DFT results

At the GFN1-xTB (tight binding) level, W3MoSe8 (space group Imm2) (+1.5% uniaxial strain along [001]) shows an effective mass of electrons of 0.88 mₑ. At the r2SCAN+rVV10 level, Ga2ScBN4 (space group P3m1) shows an effective mass of electrons of 0.57 mₑ. At the GGA-PBEsol level, B3Al3N4P2 (space group Cm, #8) shows an effective mass of electrons of 0.73 mₑ. At the LDA level, ordered BTa0.5Nb0.5O4 (space group I-4m2, #119) (remark: doubtful: the result may have an error that comes from the set-up or the analysis) shows an effective mass of electrons of 3.71 mₑ. At the GGA-PBEsol level, Al4As3Sb (space group R3m) (at 8 GPa) shows an effective mass of electrons of 0.30 mₑ. According to TPSS, La2LuAlO6 (space group C2/m, #12) (-0.8% strain applied along the [001] axis) has an effective mass of electrons of 0.96 mₑ. At the PBE+D3(BJ) level, rock-salt potassium fluoride (-2% strain applied along the [001] axis) shows an effective mass of electrons of 0.54 mₑ. At the GGA-PBE level, tantalum pentoxide (space group Pmmn, #59) (biaxially strained by -1.5% in the (010) plane) (remark: doubtful) shows an effective mass of electrons of 0.43 mₑ. At the LDA level, ZnSnO2 (space group P4mm, #99) (remark: doubtful) shows an effective mass of electrons of 0.33 mₑ. At the rev-vdW-DF2 level, Si2O3H2 (space group R-3, #148) (uniaxial ε_[0001] = +2.4%, ε⊥ = 0) shows an effective mass of electrons of 1.47 mₑ. At the GGA-PBE level, Zr2S3Se (space group P3m1) shows an effective mass of electrons of 0.65 mₑ. According to r2SCAN+D3(BJ), antimonselite (antimony selenide) (biaxially strained by +1% in the (100) plane) has an effective mass of electrons of 0.40 mₑ. As measured, unstrained Sb2Se3 (Pnma) has an electron mass of 2.2 m_e.